monoclinic NbVO₄(001) surface (C2/m, no. 12), d_slab = 18.7 Å | PET-OMat-S (machine-learned potential) | surface energy: 0.7 J/m²
tetragonal Cu₃Ni(100) surface (I4/mmm, no. 139), d_slab = 5.3 Å | r2SCAN+rVV10 (remark: doubtful: it includes the strain energy of another functional's geometry) | surface energy: 2.3 J/m²
tetragonal ordered Cs₀.₅Rb₀.₅BrF(110) surface (I4mm, no. 107), d_slab = 11.8 Å | HISS (remark: doubtful: it includes the strain energy of another functional's geometry) | surface energy: 0.1 J/m²
vacancy-ordered double perovskite potassium hexachlorotitanate(IV) (Fm-3m, no. 225), (111) facet, d_slab = 11.2 Å | SevenNet-l3i5 (machine-learned potential) | surface energy: 0.0 J/m²